Calculated properties

Calculations on MgSrBa2 (space group P4/mmm) with rMS-RPBEl yield a ΔE_f of 0.0 eV per atom. With MACE-MPA-0 (machine-learned potential), we obtain for TlSbTeO6 (space group P312) (-1% biaxial strain in the (0001) plane) an average volume per atom of 17 A^3/atom.